Computed values

gas-phase ion-pair formation e⁻ + InMe(NHtBu) → In(NHtBu)⁺ + CH3⁻ + e⁻; ωB97M-V//ωB97X-D3(BJ) (remark: not checked against measurements); thermodynamic threshold energy at 0 K: 7.92 eV
amorphous In-Zn oxide (In:Zn = 1:1), Zn atom (bonded to 3 O; to 4 O without the defect; 1.76 Å from the defect) at an O vacancy (charge 0; the missing O was bonded to 3 In and 1 Zn; nearest metals Zn at 1.8 Å, In at 2.0 Å, In at 2.5 Å, In at 2.7 Å and Zn at 2.8 Å); LAK on r2SCAN geometries (remark: such values missed their lab check; a learned potential made the glass; the sign means little, as η is near 1); nuclear quadrupole coupling constant C_Q of ⁶⁷Zn: -11.7 MHz
Ga2O3 (C2/m, #12), β-gallia-type structure, axes b < c < a, β = 104°, in tension along [010], other stresses relaxed; r2SCAN; initial modulus of elasticity: 279 GPa
Be (P63/mmc, #194), shear displacement of 1/3[1-100] across the (0001) slip plane; PBEsol on r2SCAN geometries (remark: not checked against measurements); unstable stacking fault energy γ_usf with relaxation only normal to the slip plane: 830 mJ/m²; γ-surface energy at the full slip vector, atoms relaxed only perpendicular to the slip plane: 496 mJ/m²
bare molybdenum(110) versus amorphous SiO2, OH coverage 4.1 nm⁻², initial uptake of bis(ethylbenzene)molybdenum after the inhibitor ethanol (100 Pa; a layer with a one-molecule gap in each cell wherever it stays), precursor at 10 Pa; transition-state theory on r2SCAN+rVV10 (no better than guessing on published processes) (remark: this method missed its lab check on sticking probabilities; first steps on ideal surfaces, not a film's selectivity; one patch of a glass that a learned potential made; the limits are for a further step that takes 1 s or no time; the slab has a lower form; this approach missed its lab check on selectivity; uptake on Mo(110) is rough; uptake on SiO2 is rough); lower estimate of log10 of the relative uptake rate, Mo(110) vs. SiO2, at T = 150 °C: 0.0; lower estimate of log10 of the relative uptake rate, Mo(110) vs. SiO2, at T = 250 °C: -0.1; lower estimate of log10 of the relative uptake rate, Mo(110) vs. SiO2, at T = 350 °C: -0.1; upper bound of log_10(r_Mo(110)/r_SiO2), r = uptake rate, at 150 °C: 1.5; upper bound of log_10(r_Mo(110)/r_SiO2), r = uptake rate, at 250 °C: 3.8; upper bound of log_10(r_Mo(110)/r_SiO2), r = uptake rate, at 350 °C: 5.4
Cl substituting for W at the coincidence interface of tetragonal WSi2(110) with Ta-terminated WC-type TaN(0001), substituting on the most open W site, one solute atom per 0.71 nm², matched at 4:9 surface cells, rotated by 0.2°, TaN strained by 3.1% and 2.3%; r2SCAN (remark: not checked against measurements; an idealized interface, with no sites tried inside the TaN); segregation energy relative to a substitutional site in bulk WSi2 (negative = favorable segregation): -3.28 eV
freestanding (112)-oriented tetragonal ZrO2 (P42/nmc) thin film with a thickness of 8 cation layers, indexed on a 3.6 × 3.6 × 5.2 Å cell, at -3% biaxial strain, bare; HSE06 on r2SCAN+rVV10 geometries (remark: not checked against measurements); total energy of the uncleaved crystal at matching strain relative to that of undeformed monoclinic bulk (space group P21/c): 149.9 meV per cation
clean (0001) surface of β-Si3N4, C atom (in CH3; bonded to 3 H, and to Si of the surface; one of 3 alike) of reacted InMe3 (split into In (on N) and 3 × CH3 (on Si)), coverage 0.67 per nm²; r2SCAN ΔSCF on r2SCAN+rVV10 geometries (remark: not checked against measurements; the surface is metastable, as it has a lower form; other products may be lower); C 1s XPS chemical shift vs. gas-phase In(CH3)3 (C bonded to 3 H and In): 0.15 eV; initial-state part of the C 1s shift (relative to C bonded to 3 H and In in gaseous InMe3): 0.99 eV; final-state (screening) part of the C 1s shift (relative to C bonded to 3 H and In in gaseous InMe3): -0.84 eV
the reaction CH3CCH* → CH2CCH* + H* on Mo(321); r2SCAN+rVV10//rev-vdW-DF2 (remark: the same calculation in rev-vdW-DF2 missed its lab check); activation energy from the adsorbed reactant: 0.49 eV; E_TS relative to the gas-phase reactant: -3.57 eV
O interstitial in amorphous In-Ga-Zn-O (In:Ga:Zn = 1:1:2), at a site where it rests at charge 0 as a peroxide ion, with O bonded to Ga at 1.89 Å, Ga at 1.97 Å, and O bonded to Zn at 2.10 Å, In at 2.14 Å; DD-PBE0 (remark: a learned potential made the glass; not checked against measurements, and a related check on crystals missed; a single hole may be bound too weakly; one site in one model; includes a lasting rearrangement of the glass); (−/2−) CTL below the CBM: 1.84 eV; (−/2−) CTL above the VBM: 1.73 eV
PtF2 adsorbed on Si-terminated PtSi(011) (axes b < a < c); rev-vdW-DF2 (remark: some starts fell apart, so it may be short-lived); minimum bond length from adsorbed-species platinum to surface silicon: 2.35 angstrom; nearest-neighbour distance from adsorbate Pt to surface Pt: 3.02 angstrom; longest Pt–F bond in the adsorbed species: 1.99 angstrom
a bilayer of α-In2Se3-type In2S3 (fourfold side up) on α-In2Se3-type In2S3 (fourfold side down) in AbBcA CaBbC stacking, sites lettered from the bottom, anions in capitals; r2SCAN+rVV10 (remark: not checked against measurements); VBM relative to the vacuum level above (at 0.36 of the way from Γ to K): -5.698 eV; contribution of layer 1 from the bottom to the valence band maximum: 50 %; contribution of layer 2 from the bottom to the valence band maximum: 50 %; CBM at Γ vs. vacuum (top surface): -4.238 eV; fraction of the CBM state localized on layer 1 from the bottom: 50 %; fraction of the CBM state localized on layer 2 from the bottom: 50 %
bare amorphous InGaZnO4, surface In atom (bonded to 4 O, and to Cl of the adsorbate; 1.2 Å below the adsorbate-free surface's top heavy atom) beside intact adsorbed MoO2Cl2, coverage 0.86 per nm²; HSE06 ΔSCF on r2SCAN+rVV10 geometries (remark: its lab check passed, but had no case like this; one small patch, and a learned potential made the glass; partly dissociated, with a bond stretched by over 18%; at best metastable, as a reacted form is lower); XPS chemical shift of In 3d5/2 from the substrate component: 0.43 eV
NH3 adsorbed on the Ru(0001) surface precovered with 11.8 × 10^14 O atoms/cm², 1.02 nm² cell; rev-vdW-DF2 (remark: this method missed its lab check on clean surfaces); E_ads (negative if bound): -1.66 eV; change in adsorbate binding energy from the clean surface (positive = weakened, negative = strengthened): -0.48 eV
otherwise bare Si(001)-(2×1), reaction PHC(CH3)3* → PH* + H* + CH2C(CH3)2(g) (β-hydride elimination; the group's β H atom goes to a surface Si atom that is three or more bonds from its site) at the two atoms of one dimer (Si-PHC(CH3)3 and Si-H), 2.36 nm² cell; transition-state theory on RPBE//r2SCAN+rVV10 (remark: not checked against measurements; the surface rearranged as it relaxed); log10 of the rate constant in s⁻¹ at 400 °C: 3.3; log10 of the rate constant in s⁻¹ at 600 °C: 5.6; log10 of the rate constant in s⁻¹ at 800 °C: 7.0; log10 of the rate constant in s⁻¹ at 1000 °C: 8.0
the reaction CoCp(CO)2* → CoCp(CO)* + CO* on Co/Si-terminated CoSi(100); RPBE//rev-vdW-DF2 (remark: this method puts whole depositions too far uphill); reaction energy relative to isolated adsorbed species, without coadsorbate interactions: -1.19 eV
oxidation of the Ge–Si bond in Ge(SiH3)(OH)2-SiH3 (a cluster model of SiGe) by aqueous H2O2 in the presence of NH3, 3 further explicit waters, etchant at 1 mol/L, its parts already together, multistep oxidation; r2SCAN-D4/SMD//B3LYP-D4 (remark: this method missed its lab check; the change with temperature is unreliable; ωB97M-V's barriers for Ge and SiGe are far above those from measured etch rates); per-bond log10 TST rate (rate in s⁻¹) for 1 M preassociated etchant at T = 80 °C: 5.5
bare Co(0001) slab, surface Co atom (bonded to H and 9 Co, and to S of the adsorbate; 0.1 Å above the adsorbate-free surface's top heavy atom) beside the adsorbed product of the step EtSH → SEt* + H* (EtSH dissociates at a bond to H), coverage 1.19 per nm²; RPBE ΔSCF on r2SCAN+rVV10 geometries (remark: its lab check passed, but had no case like this; its calibration, in a metal, may not carry over; the product may have lower forms; about the mean of a spin-split line); Co 2p3/2 core-level binding energy relative to E_F (calibrated against one experimental peak): 778.19 eV
the gas-phase reaction [BCl2(NH2)]2 → 2 BCl2(NH2); r2SCAN-D4//PBE0-D3(BJ) (remark: not checked against measurements); enthalpy of dissociation at 298 K: 59.0 kJ/mol
α-cristobalite SiO2(101) with single silanols (one OH per surface Si) at 4.9 per nm², reaction O-SiMe2(NMe2)* + H → O-SiMe2(NMeCH2)* + H2 (hydrogen abstraction by a radical; following O-H* + SiMe2(NMe2)2 → O-SiMe2(NMe2)* + HNMe2; the grafted Si is bonded to one O of the surface), 1.63 nm² cell; transition-state theory on RPBE//r2SCAN+rVV10 (remark: not checked against measurements); log10 of the rate in s⁻¹ per unoccupied site for gas-phase reactant at 1 Torr crossing the barrier at 100 °C: 5.4; log10 of the rate in s⁻¹ per unoccupied site for gas-phase reactant at 1 Torr crossing the barrier at 200 °C: 5.4; log10 of the rate in s⁻¹ per unoccupied site for gas-phase reactant at 1 Torr crossing the barrier at 300 °C: 5.4; log10 of the rate in s⁻¹ per unoccupied site for gas-phase reactant at 1 Torr crossing the barrier at 400 °C: 5.4
tungstenite (S2W) (P63/mmc, #194), potassium interstitial; HSE06 + a hydrogenic model with r2SCAN's band mass (remark: a lower state may be missing; this method missed its lab check); (+/0) CTL above the VBM: 1.51 eV; (+/0) CTL below the CBM: 0.08 eV
the reaction SiFI3* → SiI3* + F* on Si-terminated tetragonal WSi2(112); r2SCAN+rVV10//rev-vdW-DF2 (remark: not checked against measurements); reaction energy relative to isolated adsorbed species, without coadsorbate interactions: -1.61 eV
cyclo[CH(O)CHCHCHCHCH](ad) → C6H6(ad) + O(ad) on iridium (211); RPBE//rev-vdW-DF2 (remark: not checked against measurements); reaction energy relative to isolated adsorbed species, without coadsorbate interactions: -1.12 eV
gaseous BBr3(PMe3), name: tribromo(trimethylphosphine)boron; ωB97M-V without VV10//ωB97X-D3(BJ); total dipole moment: 7.11 D